Simulation summary

scalar-relativistic ωB97M-V predicts that an isolated pair of neutral Lu and Os atoms (lowest electronic state found, relative to the separate atoms) (remark: not checked against measurements; lacks spin-orbit coupling, which matters here) has an interaction energy (1.1 Å apart) of 155.2 eV, an interaction energy (1.2 Å apart) of 92.92 eV, an interaction energy (1.3 Å apart) of 55.11 eV, an interaction energy (1.4 Å apart) of 31.91 eV, an interaction energy (1.5 Å apart) of 17.75 eV and an interaction energy (1.6 Å apart) of 9.256 eV.
scalar-relativistic Hartree-Fock gives a free pair of neutral neon and lutetium atoms (state: lowest found, energy reference: free atoms) (remark: not checked against measurements) an interaction energy (0.25 Å apart) of 6800.0 eV, an interaction energy (0.3 Å apart) of 4393.2 eV, an interaction energy (0.35 Å apart) of 2911.7 eV, an interaction energy (0.4 Å apart) of 1998.5 eV, an interaction energy (0.45 Å apart) of 1419.3 eV and an interaction energy (0.5 Å apart) of 1032.7 eV.